DFT results

With PET-MAD-S 1.6+D3(BJ) (machine-learned potential), we obtain for cubic LiTaRuSn (F-43m, cubic) a shear modulus (Hill average) of 70.54 GPa, a Young's modulus (Hill average) of 187.6 GPa, an elastic constant C11 of 248.3 GPa, an elastic constant C12 of 151.4 GPa, an elastic constant C44 of 90.76 GPa and a Poisson's ratio (Hill average) of 0.330.

Calculations on AgGaSnO4 (I-4) with SevenNet-0 (machine-learned potential) yield a shear modulus (Hill average) of 16.25 GPa, a Young's modulus (Hill average) of 44.30 GPa, an elastic constant C11 of 71.57 GPa, an elastic constant C12 of 46.08 GPa, an elastic constant C13 of 47.36 GPa and an elastic constant C33 of 61.49 GPa.

With r2SCAN, we obtain for orthorhombic SnSi3 (Fmm2, orthorhombic) a shear modulus (Hill average) of 40.76 GPa, a Young's modulus (Hill average) of 102.8 GPa, a Poisson's ratio (Hill average) of 0.261, a Vickers hardness (empirical estimate) of 6.154 GPa and a longitudinal speed of sound in a polycrystal of 6.076 km/s.

With MACE-MPA-0 (machine-learned potential), we obtain for tetragonal Rb2MgI2Cl2 (I4/mmm, tetragonal) a shear modulus (Hill average) of 5.32 GPa, a Young's modulus (Hill average) of 14.00 GPa, an elastic constant C11 of 21.29 GPa, an elastic constant C12 of 2.92 GPa, an elastic constant C13 of 10.57 GPa and an elastic constant C33 of 30.48 GPa.

Calculations on Mg4ZnSSe4 (R3m) with MACE-MPA-0 (machine-learned potential) yield a shear modulus (Hill average) of 19.19 GPa, a Young's modulus (Hill average) of 51.07 GPa, an elastic constant C11 of 81.88 GPa, an elastic constant C12 of 37.45 GPa, an elastic constant C13 of 31.17 GPa and an elastic constant C33 of 88.47 GPa.

Calculations on Lu2Y2GaN5 (R-3m) with SevenNet-l3i5 (machine-learned potential) yield a shear modulus (Hill average) of 86.38 GPa, a Young's modulus (Hill average) of 223.7 GPa, an elastic constant C11 of 304.2 GPa, an elastic constant C12 of 136.9 GPa, an elastic constant C13 of 105.9 GPa and an elastic constant C33 of 333.0 GPa.

With PET-OMAD-S (machine-learned potential), we obtain for cubic Ba2CdSeO6 (Fm-3m, cubic) a shear modulus (Hill average) of 63.79 GPa, a Young's modulus (Hill average) of 164.1 GPa, an elastic constant C11 of 214.3 GPa, an elastic constant C12 of 84.62 GPa, an elastic constant C44 of 63.10 GPa and a Poisson's ratio (Hill average) of 0.286.

With rigid-ion Morse (force field), we obtain for MgZn5O6 (P31m) a shear modulus (Hill average) of 37.54 GPa, a Young's modulus (Hill average) of 103.7 GPa, a highest zone-centre vibration of the computed cell of 653.2 cm⁻¹, an energy of mixing from ZnO and MgO in the P63mc structure of -0.404 meV/atom, a Poisson's ratio (Hill average) of 0.381 and a longitudinal speed of sound in a polycrystal of 6.071 km/s.

With MACE-MPA-0 (machine-learned potential), we obtain for rhombohedral Sr2PtCo3 (R-3m, rhombohedral) a shear modulus (Hill average) of 32.88 GPa, a Young's modulus (Hill average) of 87.45 GPa, an elastic constant C11 of 134.3 GPa, an elastic constant C12 of 64.65 GPa, an elastic constant C13 of 63.27 GPa and an elastic constant C33 of 120.5 GPa.

Calculations on tetragonal Mg4RhNi (P4/mmm, tetragonal) with PBEsol yield a shear modulus (Hill average) of 43.18 GPa, a Young's modulus (Hill average) of 106.2 GPa, an elastic constant C11 of 130.7 GPa, an elastic constant C12 of 53.96 GPa, an elastic constant C13 of 48.35 GPa and an elastic constant C33 of 66.50 GPa.

Calculations on triclinic Lu3AgO6 (P-1, triclinic) with SevenNet-l3i5 (machine-learned potential) yield a shear modulus (Hill average) of 62.21 GPa, a Young's modulus (Hill average) of 163.4 GPa, a Poisson's ratio (Hill average) of 0.313, a longitudinal speed of sound in a polycrystal of 4.969 km/s, a transverse speed of sound in a polycrystal of 2.591 km/s and an elastic Debye temperature of 366.5 K.

Calculations on cubic Au4In7Cu (P-43m, cubic) with PET-OMAD-S (machine-learned potential) yield a shear modulus (Hill average) of 9.88 GPa, a Young's modulus (Hill average) of 28.35 GPa, an elastic constant C11 of 88.51 GPa, an elastic constant C12 of 64.53 GPa, an elastic constant C44 of 8.68 GPa and a Poisson's ratio (Hill average) of 0.435.

With N12, we obtain for tetragonal Rb2Mg2AsSb (P4mm, tetragonal) a shear modulus (Hill average) of 14.68 GPa, a Young's modulus (Hill average) of 35.21 GPa, an elastic constant C11 of 54.99 GPa, an elastic constant C12 of 6.97 GPa and an elastic constant C13 of 10.35 GPa.

Calculations on monoclinic Sr3Ca3Ga4As8 (C2, monoclinic) with PET-MAD-S 1.6 (machine-learned potential) yield a shear modulus (Hill average) of 27.07 GPa, a Young's modulus (Hill average) of 68.27 GPa, a highest zone-centre vibration of the computed cell of 253.1 cm⁻¹, an energy of mixing from Ca3Ga2As4 and Sr3Ga2As4 in the C2/c structure of 6.345 meV/atom, a Poisson's ratio (Hill average) of 0.261 and a longitudinal speed of sound in a polycrystal of 4.298 km/s.

Calculations on rhombohedral MgSnO3 (R3c, rhombohedral) with PBEsol yield a shear modulus (Hill average) of 90.56 GPa, a Young's modulus (Hill average) of 229.6 GPa, an elastic constant C11 of 293.8 GPa, an elastic constant C12 of 116.0 GPa and an elastic constant C13 of 101.3 GPa.

With PET-OMat-S (machine-learned potential), we obtain for tetragonal Ga2AlBN4 (P-42m, tetragonal) a shear modulus (Hill average) of 139.2 GPa, a Young's modulus (Hill average) of 341.7 GPa, an elastic constant C11 of 347.6 GPa, an elastic constant C12 of 140.0 GPa, an elastic constant C13 of 148.3 GPa and an elastic constant C33 of 315.6 GPa.

Calculations on orthorhombic Mg2CdZnSe2S2 (Amm2, orthorhombic) with MACE-MPA-0 (machine-learned potential) yield a shear modulus (Hill average) of 18.17 GPa, a Young's modulus (Hill average) of 48.59 GPa, a highest zone-centre vibration of the computed cell of 316.3 cm⁻¹, an energy of mixing from Mg2CdZnSe4 and Mg2CdZnS4 in the Amm2 structure of 11.90 meV/atom, a Poisson's ratio (Hill average) of 0.337 and a longitudinal speed of sound in a polycrystal of 4.465 km/s.

Calculations on tetragonal Nb5In (P4/mmm, tetragonal) with PET-MAD-S 1.6 (machine-learned potential) yield a shear modulus (Hill average) of 29.78 GPa, a Young's modulus (Hill average) of 82.91 GPa, an elastic constant C11 of 178.7 GPa, an elastic constant C12 of 104.1 GPa, an elastic constant C13 of 104.6 GPa and an elastic constant C33 of 167.5 GPa.

Calculations on tetragonal LaSbO4 (I41/a, tetragonal) with SevenNet-l3i5 (machine-learned potential) yield a shear modulus (Hill average) of 24.38 GPa, a Young's modulus (Hill average) of 68.21 GPa, an elastic constant C11 of 184.4 GPa, an elastic constant C12 of 112.1 GPa, an elastic constant C13 of 70.13 GPa and an elastic constant C33 of 155.2 GPa.

Calculations on trigonal CsLiZn2P2 (P-3m1, trigonal) with PET-OMat-S (machine-learned potential) yield a shear modulus (Hill average) of 20.89 GPa, a Young's modulus (Hill average) of 53.10 GPa, an elastic constant C11 of 86.08 GPa, an elastic constant C12 of 22.20 GPa, an elastic constant C13 of 24.17 GPa and an elastic constant C33 of 47.56 GPa.

With PBEsol, we obtain for orthorhombic In2GaAlSb4 (Pmm2, orthorhombic) a shear modulus (Hill average) of 23.32 GPa, a Young's modulus (Hill average) of 59.85 GPa, a Poisson's ratio (Hill average) of 0.284, a Vickers hardness (empirical estimate) of 3.521 GPa, a longitudinal speed of sound in a polycrystal of 3.808 km/s and a transverse speed of sound in a polycrystal of 2.093 km/s.

With SevenNet-0 (machine-learned potential), we obtain for tetragonal AlGaSe5 (I-4, tetragonal) a shear modulus (Hill average) of 13.34 GPa, a Young's modulus (Hill average) of 32.02 GPa, a highest zone-centre vibration of the computed cell of 342.2 cm⁻¹, an energy of mixing from Ga2Se5 and Al2Se5 in the I4/m structure of 0.449 meV/atom, a Poisson's ratio (Hill average) of 0.200 and a longitudinal speed of sound in a polycrystal of 2.847 km/s.

Calculations on Ca2Si3GeO10 (P-1) with rigid-ion Morse (force field) yield a shear modulus (Hill average) of 65.89 GPa, a Young's modulus (Hill average) of 173.8 GPa, a highest zone-centre vibration of the computed cell of 947.4 cm⁻¹, an energy of mixing from CaGe2O5 and CaSi2O5 in the C2/c structure of -40.86 meV/atom, a Poisson's ratio (Hill average) of 0.319 and a longitudinal speed of sound in a polycrystal of 8.070 km/s.

With PET-OMat-S (machine-learned potential), we obtain for monoclinic RbCsAg2Au2P2 (C2, monoclinic) a shear modulus (Hill average) of 4.43 GPa, a Young's modulus (Hill average) of 12.62 GPa, a highest zone-centre vibration of the computed cell of 410.4 cm⁻¹, an energy of mixing from RbCsAu4P2 and RbCsAg4P2 in the I-4m2 structure of -4.497 meV/atom, a Poisson's ratio (Hill average) of 0.425 and a longitudinal speed of sound in a polycrystal of 2.492 km/s.